Calculated properties

Within DFT (PBEsol), the (10-10) Cd1 Mg10 Pb1 surface (P-62m) (d_slab = 14.3 Å) (remark: doubtful) is found to have an average DOS within approximately ±0.2 eV of the Fermi level of 0.412 states/eV per atom.
Within r²SCAN+rVV10+SOC, the (100) surface of HfPtGe2 (Pmn21) (5.7 Å film) (remark: doubtful) is found to have an average DOS within approximately ±0.2 eV of the Fermi level of 0.277 states/eV per atom.
the (110) Al2 Co1 Rh1 surface (P4/mmm) (d_slab = 10.4 Å) was studied in DFT (PBE), where its average DOS within approximately ±0.2 eV of the Fermi level equals 0.458 states/eV per atom, its spin polarization ratio near the Fermi energy equals -15.41 % and its largest atomic spin magnetic moment equals 0.480 μ_B.
the (110) Ag1 Cd1 Sb1 surface (F-43m) (d_slab = 4.6 Å) was studied in DFT (PBEsol), where its average DOS within approximately ±0.2 eV of the Fermi level equals 0.203 states/eV per atom.